compound, symmetry, case, functional, remark, result
LaHCl2, R3m, -, PET-MAD-S 1.6+D3(BJ) (machine-learned potential), -, bulk modulus 24 GPa
Ba4ZnCd, Cmmm, -4.5% biaxial strain in the (001) plane, DFT (PBEsol), without LO-TO splitting, highest zone-center phonon frequency 117 cm-1
Fr2KTl3Cl6, Amm2, -, hybrid DFT (HSE06), -, calculated smallest direct gap 4.047 eV
BaSr2CaPt, #123, -, MS-PBEl, -, density of states within about 0.2 eV of the Fermi level 0.723 states/eV per atom